GGA-PBEsol gives RhLa6Sb2 [P31m] a near-Fermi-level density of states (DOS, window half-width ≈ 0.4 eV) of 1.171 states/eV per atom. r²SCAN predicts that a neutral vacancy on the Ir sublattice in D019 Ir3W (calculated in a cell of 24 atoms) has a near-Fermi-level density of states (DOS, window half-width ≈ 0.4 eV) of 0.538 states/eV per atom. r²SCAN gives Ti3Mo13 [Amm2] a near-Fermi-level density of states (DOS, window half-width ≈ 0.4 eV) of 0.608 states/eV per atom. HSE predicts that a neutral La vacancy in LaTiO3 [P-1] (30-atom cell) has a near-Fermi-level density of states (DOS, window half-width ≈ 0.4 eV) of 0.115 states/eV per atom. GGA-PBEsol predicts that a neutral H interstitial in Mn5BGe3 [P63/mcm] (36-atom cell) has a near-Fermi-level density of states (DOS, window half-width ≈ 0.4 eV) of 0.726 states/eV per atom, a spin polarisation in the vicinity of the Fermi level of -14.84 %, a total spin magnetic moment of the cell of 40.76 μ_B and a largest local magnetic moment (spin contribution) of 2.154 μ_B. HSE gives a neutral vacancy on the Hf sublattice (site 6 of 6) in TiHf6C5N2 [Cm] (calculated in a cell of 42 atoms) a near-Fermi-level density of states (DOS, window half-width ≈ 0.4 eV) of 0.111 states/eV per atom. GGA-PBEsol predicts that PtMg2SrGe [I4mm] has a near-Fermi-level density of states (DOS, window half-width ≈ 0.4 eV) of 0.467 states/eV per atom. HSE gives V3C2 [R-3c] a near-Fermi-level density of states (DOS, window half-width ≈ 0.4 eV) of 0.423 states/eV per atom. SCAN+rVV10 gives Ta replacing Nb (site 2 of 2) in Nb2HfSi2C5 [Cm] (1 out of 6) a near-Fermi-level density of states (DOS, window half-width ≈ 0.4 eV) of 0.298 states/eV per atom. r²SCAN gives InNb15 [Pm-3m] a near-Fermi-level density of states (DOS, window half-width ≈ 0.4 eV) of 1.050 states/eV per atom. HSE predicts that FeCrNb4B4 [P4/m] has a near-Fermi-level density of states (DOS, window half-width ≈ 0.4 eV) of 0.220 states/eV per atom, a spin polarisation in the vicinity of the Fermi level of -5.20 % and a largest local magnetic moment (spin contribution) of 2.804 μ_B. MS0 gives Ca replacing Sr in ZnAg4Sr [P3m1] (1 out of 9) a near-Fermi-level density of states (DOS, window half-width ≈ 0.4 eV) of 0.388 states/eV per atom. HSE06+D3(BJ) predicts that WTiMo2S8 [P3m1] has a near-Fermi-level density of states (DOS, window half-width ≈ 0.4 eV) of 0.091 states/eV per atom. HSE predicts that Ir10Pd2Sc3La6Sb9 [C222] (near pair) has a near-Fermi-level density of states (DOS, window half-width ≈ 0.4 eV) of 0.463 states/eV per atom. GGA-PBEsol gives a neutral Ge-on-Zn antisite (5-fold site) in Sr2Zn3Ga4Ge [P-4m2] (30-atom cell) a near-Fermi-level density of states (DOS, window half-width ≈ 0.4 eV) of 0.306 states/eV per atom. DFT-LDA predicts that neutral interstitial H in BiUTe [P4/nmm] (calculated in a cell of 24 atoms) has a near-Fermi-level density of states (DOS, window half-width ≈ 0.4 eV) of 2.304 states/eV per atom, a spin polarisation in the vicinity of the Fermi level of 86.40 %, a total spin magnetic moment of the cell of 20.13 μ_B and a largest local magnetic moment (spin contribution) of 2.375 μ_B. r²SCAN gives Ta replacing Nb in Nb2Sr3O7 [I4/mmm] (1 out of 4) a near-Fermi-level density of states (DOS, window half-width ≈ 0.4 eV) of 0.233 states/eV per atom. HSE predicts that the (11-20) facet of AlCuZr [P-6m2] (film thickness 8.4 Å) has a near-Fermi-level density of states (DOS, window half-width ≈ 0.4 eV) of 0.640 states/eV per atom. DFT-LDA predicts that Ga6Pu [P4/nbm] (remark: not the ground state) has a near-Fermi-level density of states (DOS, window half-width ≈ 0.4 eV) of 1.177 states/eV per atom, a spin polarisation in the vicinity of the Fermi level of 74.65 % and a largest local magnetic moment (spin contribution) of 4.977 μ_B. optB86b-vdW predicts that a neutral vacancy on the Ca sublattice in Al4Zn3PdCa2 [P-4m2] (calculated in a cell of 30 atoms) (remark: doubtful) has a near-Fermi-level density of states (DOS, window half-width ≈ 0.4 eV) of 0.486 states/eV per atom. HSE gives Ta replacing Nb (site 3 of 4) in Al3RuNb8C4 [Imm2] (doped with 12.5% tantalum) a near-Fermi-level density of states (DOS, window half-width ≈ 0.4 eV) of 0.296 states/eV per atom. AM05 predicts that a neutral vacancy on the Si sublattice in InLa2Si2 [P4/mbm] (calculated in a cell of 30 atoms) has a near-Fermi-level density of states (DOS, window half-width ≈ 0.4 eV) of 0.487 states/eV per atom. r2SCAN+D3(BJ) gives Hf2O [Pnnm] a near-Fermi-level density of states (DOS, window half-width ≈ 0.4 eV) of 0.319 states/eV per atom. rVV10 predicts that Cu substituting for Nb in 1T-NbS2 [P-3m1] (1 in 9) has a near-Fermi-level density of states (DOS, window half-width ≈ 0.4 eV) of 0.442 states/eV per atom.